Simulation summary

Cs₂MgTe₂ in P4₂/mcm, #132 by r²SCAN+rVV10 => magnetic moment per atom 0.00 Bohr magnetons per atom
Co₃Ni₁₂Bi in P4/mmm, #123 by r²SCAN => weighted surface energy of the Wulff shape 1.72 J/m², area fraction of the dominant facet family in the Wulff shape 43 %, equilibrium morphology flatness 1, elongation of the Wulff shape 1.14, ECS sphericity 0.94, E_form (5 nm NP) 0.253 eV/atom
ScHf3Co2 in Fd-3m by r²SCAN => V/N 17.8 A^3/atom
chalcopyrite LiAlTe₂ by r²SCAN+rVV10 => crystal density 4.05 g/cc, signed distance to the hull of all other phases (positive above) -56 meV atom⁻¹, atomization energy per atom 3.42 eV/atom
TaNi2Ir in I4/mmm by r²SCAN => crystal density 15.60 g/cc, signed distance to the hull of all other phases (positive above) 80 meV atom⁻¹, atomization energy per atom 6.48 eV/atom, density of states at the Fermi energy 0.58 per eV per atom
UNi₂P₂ in I4/mmm, #139, compare: structure by LDA => DFT-LDA atomic volume 13.22 A^3/atom, E_f (LDA) -0.820 eV/atom, LDA max. site moment 0.79 μB
Ba2GaTaO6 in Fm-3m, (311) surface by r²SCAN => surface energy γ 1.18 J/m²
AgCuCdSiSe4 in I-4 by r²SCAN => electronic dielectric permittivity εel (r2SCAN meta-GGA) 7.80